Calculated properties

* cubic AlN (F-43m), -2% biaxial strain in the (111) plane: PBE+D3(BJ)-ATM energy relative to the unstrained structure 13.43 meV per atom, average of the two in-plane principal stresses (tension taken as positive) -10.62 GPa